{"compound": "Ba₂Cu₂Cd₂S₅", "space_group": "C2/m, #12", "method": "r2SCAN", "Ba 5p electron count per atom (filled states)": 6.0, "DOS-weighted average of E − E_VBM over occupied Ba 5p states [eV]": -13.11, "Cu 3d electron count per atom (filled states)": 9.8, "DOS-weighted average of E − E_VBM over occupied Cu 3d states [eV]": -1.85, "Cd 4d electron count per atom (filled states)": 10, "DOS-weighted average of E − E_VBM over occupied Cd 4d states [eV]": -8.76}
{"compound": "VRuAg₂", "space_group": "P4/nmm, #129", "method": "r2SCAN", "V 3d electron count per atom (filled states)": 3.9, "occupied V 3d band centre relative to EF [eV]": -2.53, "Ru 4d electron count per atom (filled states)": 7.4, "occupied Ru 4d band centre relative to EF [eV]": -2.82, "Ag 4d electron count per atom (filled states)": 9.9, "occupied Ag 4d band centre relative to EF [eV]": -4.66}
{"compound": "La4Cd3In", "space_group": "R-3m", "method": "r2SCAN", "La 5d electron count per atom (filled states)": 2.5, "occupied La 5d band centre relative to EF [eV]": -1.44, "La 4f electron count per atom (filled states)": 0.1, "occupied La 4f band centre relative to EF [eV]": -0.86, "Cd 4d electron count per atom (filled states)": 9.9, "occupied Cd 4d band centre relative to EF [eV]": -8.91}
{"compound": "TlPbGeCl₅", "space_group": "C2/c, #15", "method": "r²SCAN+rVV10", "Ge 4s electron count per atom (filled states)": 1.9, "DOS-weighted average of E − E_VBM over occupied Ge 4s states [eV]": -5.47, "Ge 4p electron count per atom (filled states)": 1.6, "Cl 3p electron count per atom (filled states)": 5.4, "DOS-weighted average of E − E_VBM over occupied Cl 3p states [eV]": -2.23}
{"compound": "ZrTi₂Ni₃PdAs₄", "space_group": "Pm, #6", "method": "r2SCAN", "Zr 4d electron count per atom (filled states)": 3.1, "occupied Zr 4d band centre relative to EF [eV]": -3.18, "Ti 3d electron count per atom (filled states)": 3.0, "occupied Ti 3d band centre relative to EF [eV]": -2.34, "Ni 3d electron count per atom (filled states)": 8.9, "occupied Ni 3d band centre relative to EF [eV]": -2.31}
{"compound": "NbRuB", "space_group": "P-62m", "method": "r2SCAN", "Nb 4d electron count per atom (filled states)": 4.0, "occupied Nb 4d band centre relative to EF [eV]": -3.54, "Ru 4d electron count per atom (filled states)": 7.1, "occupied Ru 4d band centre relative to EF [eV]": -3.73, "B 2p electron count per atom (filled states)": 2.5, "occupied B 2p band centre relative to EF [eV]": -4.09}
{"compound": "K₂NpPuSe₄", "space_group": "P2/m, #10", "method": "r²SCAN+rVV10", "Pu 5f electron count per atom (filled states)": 5.3, "DOS-weighted average of E − E_VBM over occupied Pu 5f states [eV]": -1.07, "Se 4p electron count per atom (filled states)": 4.7, "DOS-weighted average of E − E_VBM over occupied Se 4p states [eV]": -2.87}
{"compound": "Ca₂MnZrO₆", "space_group": "P2₁/c, #14", "method": "r²SCAN+U", "Mn 3d electron count per atom (filled states)": 4.8, "DOS-weighted average of E − E_VBM over occupied Mn 3d states [eV]": -3.44, "Zr 4d electron count per atom (filled states)": 1.9, "DOS-weighted average of E − E_VBM over occupied Zr 4d states [eV]": -2.79, "O 2p electron count per atom (filled states)": 5.1, "DOS-weighted average of E − E_VBM over occupied O 2p states [eV]": -1.77}